Calculated properties

| crystal | space group | case | method | remark | result |
|---|---|---|---|---|---|
| α-quartz SiO₂ | P3₂21, #154 | (Fᵢ–Al_Si) defect complex, charge +1, spin 1/2, about C1 symmetry, nucleus: O with 1 Si at 1.62 Å and 1 Al at 1.69 Å, 2.63 Å from the atom with the most spin | r2SCAN on HSE06 geometries | a lower, rearranged state exists; HSE06, which gave the structure, may spread the hole too far | ¹⁷O quadrupolar coupling constant CQ 4.88 MHz; atomic spin population (Voronoi partitioning) 0.251 electrons |
| diamond cubic Si | Fd-3m | Al on Si's site next to interstitial O, charge 0, spin 1/2, about Cs symmetry, nucleus: O with 1 Si at 1.61 Å and 1 Al at 1.69 Å, part of the defect, 2.86 Å from the atom with the most spin | PBEsol on HSE06 geometries | this charge is never the stable one; probably depends on the cell's size; sensitive to the k-mesh | ¹⁷O quadrupolar coupling constant CQ -3.00 MHz; atomic spin population (Voronoi partitioning) 0.013 electrons |
| monoclinic HfO₂ | P2₁/c, #14 | Au_Hf center, charge -2, spin 1/2, about C1 symmetry, nucleus: O with 3 Hf at 2.13 to 2.18 Å and 1 Au at 2.23 Å, 2.23 Å from the atom with the most spin | r2SCAN on HSE06 geometries | - | ¹⁷O quadrupolar coupling constant CQ -2.42 MHz; atomic spin population (Voronoi partitioning) 0.124 electrons |
| rutile TiO2 | P42/mnm | Fe on Ti's site, charge +1, spin 3/2, about C2v symmetry, nucleus: O with 3 Ti at 1.92 to 2.03 Å, 3.54 Å from the atom with the most spin, mean of 2 alike | r2SCAN on HSE06 geometries | this charge is never the stable one; the ground state is unsure; the sign means little, as η is near 1 | ¹⁷O quadrupolar coupling constant CQ -1.35 MHz |
| Ga1 In1 O4 Zn1 | P2/m, #10 | Fᵢ center, Ga and Zn ordered in rows, charge +2, spin 3/2, about Cs symmetry, nucleus: O with 2 Ga at 1.82 to 2.10 Å and 2 Zn at 2.14 to 2.17 Å, 2.32 Å from the atom with the most spin | r2SCAN on HSE06 geometries | - | ¹⁷O quadrupolar coupling constant CQ -4.00 MHz; atomic spin population (Voronoi partitioning) 0.325 electrons |
| bixbyite In2O3 | Ia-3 | interstitial N, charge +1, spin 1, about C1 symmetry, nucleus: O with 4 In at 2.16 to 2.26 Å, 2.78 Å from the atom with the most spin | r2SCAN on HSE06 geometries | - | ¹⁷O quadrupolar coupling constant CQ 2.04 MHz; atomic spin population (Voronoi partitioning) 0.045 electrons |
| α-Al2O3 | R-3c | C on O's site, charge -1, spin 1/2, about C2 symmetry, nucleus: O with 4 Al at 1.80 to 2.09 Å, 2.64 Å from the atom with the most spin, mean of 2 alike | PBEsol on HSE06 geometries | the sign means little, as η is near 1 | ¹⁷O quadrupolar coupling constant CQ -1.82 MHz |
| monoclinic ZrO₂ | - | (V_Zr–V_O) defect complex, charge -3, spin 1/2, on the O site with 3 Zr at a mean 2.09 Å, about C1 symmetry, nucleus: O with 4 Zr at 2.13 to 2.31 Å, 5.55 Å from the atom with the most spin | r2SCAN on HSE06 geometries | - | ¹⁷O quadrupolar coupling constant CQ -0.86 MHz; atomic spin population (Voronoi partitioning) 0.007 electrons |
| ordered Hf₀.₅Zr₀.₅O₂ | Pc, #7 | Nᵢ center, polar orthorhombic phase, Hf and Zr in alternate (001) planes, charge +2, spin 1/2, about C1 symmetry, nucleus: O with 2 Hf at 2.14 to 2.30 Å, 2 Zr at 2.20 to 2.21 Å and 1 N at 2.36 Å, 2.36 Å from the atom with the most spin | r2SCAN on HSE06 geometries | - | ¹⁷O quadrupolar coupling constant CQ -1.34 MHz; atomic spin population (Voronoi partitioning) 0.038 electrons |
| rutile GeO₂ | P4₂/mnm, #136 | (Hᵢ–N_O) defect complex, charge +1, spin 1/2, about Cs symmetry, nucleus: O with 3 Ge at 1.89 to 1.92 Å and 1 H at 2.14 Å, 2.67 Å from the atom with the most spin, mean of 2 alike | r2SCAN on HSE06 geometries | - | ¹⁷O quadrupolar coupling constant CQ 7.55 MHz; atomic spin population (Voronoi partitioning) 0.022 electrons |
| hexagonal La₂O₃ | P-3m1, #164 | (Hᵢ–V_O) defect complex, charge -2, spin 3/2, on the O site with 4 La at a mean 2.39 Å, about C3v symmetry, nucleus: O with 4 La at 2.31 to 2.46 Å, 2.41 Å from the atom with the most spin, mean of 3 alike | DD-PBE0 on HSE06 geometries | the ground state is unsure; the sign means little, as η is near 1 | ¹⁷O quadrupolar coupling constant CQ 1.17 MHz |